Computed values

* Ti2AlC (space group P63/mmc), interstitial P, most stable site, P next to 3 Al and 6 Ti, P taken from PH3 with release of H2: r2SCAN+rVV10 on rescaled r2SCAN geometries (remark: not checked against measurements) solution energy E_sol excluding zero-point energy -0.68 eV, solution energy with zero-point vibrational energy (ZPVE) evaluated at the r2SCAN level -0.86 eV
* Al₃Ru₂ (space group No. 139), Hf atom occupying an Al lattice site, most stable of the symmetry-inequivalent sites, chemical-potential limits from the pure elements or the onset of spontaneous vacancies, other compounds neglected: r2SCAN (remark: not checked against measurements) dissolution energy of Hf from bulk Hf (Ru-rich) -1.62 eV, dissolution energy of Hf from bulk Hf (Al-rich) -0.34 eV
* amorphous-phase TiSi₂O₆, one Ne atom, guest in the most stable position of one cell, its centre 3.12 Å from the nearest atom of the empty glass, nearest guest–host pair Ne–O at 3.12 Å: PBE0-D3(BJ) on r2SCAN+rVV10 geometries (remark: not checked against measurements; a learned potential made the glass) E_sol (vs. free gas, < 0 if bound) -0.10 eV
* TiRu (space group No. 221), Na atom occupying a Ru lattice site: r2SCAN (remark: not checked against measurements) dissolution energy of Na with elemental bulk Na and Ru as reference states 4.28 eV
* one excess Co atom in amorphous Si-rich silicon nitride (SiN) hydrogenated to 13 at.% H, net charge +1, Fermi energy at midgap, cell average over ground-state sites: r2SCAN (remark: not checked against measurements; the glass is a bond-switching model; the glass settled further in some cells) incorporation energy with respect to bulk Co 1.47 eV, solution energy relative to a free cobalt atom -3.16 eV
* VSi2 (space group P6222), N trapped at a vacancy of V, N next to 4 Si, including the vacancy's formation, N taken from NH3 with release of H2, removed V referred to the pure element: r2SCAN+rVV10 on rescaled r2SCAN geometries (remark: not checked against measurements) solution energy E_sol excluding zero-point energy 5.25 eV, solution energy with zero-point vibrational energy (ZPVE) evaluated at the r2SCAN level 4.82 eV
* WSi₂ (tungsten disilicide) (space group No. 139), Ge atom occupying a Si lattice site, Δμ_i ≤ 0 and vacancy E_f ≥ 0 as the only bounds on the rich limits, no limits from other compounds: RPBE on r2SCAN geometries (remark: not checked against measurements; may not be converged with the cell's size) dissolution energy of Ge from bulk Ge (W-rich) 0.33 eV, dissolution energy of Ge from bulk Ge (Si-rich) 0.79 eV
* RuSi (ruthenium monosilicide) (space group No. 221), In atom occupying a Si lattice site: r2SCAN (remark: not checked against measurements) dissolution energy of In with elemental bulk In and Si as reference states 1.86 eV
* amorphous Ti₄₇N₃₃O₂₀ with one added Pt atom, seeded in the largest open-volume sites and relaxed, site-averaged: RPBE on r2SCAN geometries (remark: not checked against measurements; a learned potential made the glass; the glass settled further at some sites) incorporation energy with respect to bulk Pt 0.82 eV
* amorphous-phase Sc₂O₃, one Ar atom, guest in the most stable position of one cell, its centre 2.06 Å from the nearest atom of the empty glass, nearest guest–host pair Ar–O at 2.53 Å: r2SCAN on r2SCAN+rVV10 geometries (remark: not checked against measurements; a learned potential made the glass; bonds of the glass change) E_sol (vs. free gas, < 0 if bound) 2.63 eV
* Ta₂C (tantalum hemicarbide) (space group No. 164), Cd atom occupying a Ta lattice site, Δμ_i ≤ 0 and vacancy E_f ≥ 0 as the only bounds on the rich limits, no limits from other compounds: PBEsol on r2SCAN geometries (remark: not checked against measurements) dissolution energy of Cd from bulk Cd (Ta-rich) 3.75 eV, dissolution energy of Cd from bulk Cd (C-rich) 2.75 eV
* amorphous HfO₂ with one added Zr atom, net charge +3, Fermi energy at midgap, cell average over ground-state sites: r2SCAN (remark: not checked against measurements; a learned potential made the glass; charge or spin leaves the guest in some cells) incorporation energy with respect to bulk Zr -2.90 eV, solution energy relative to a free zirconium atom -8.56 eV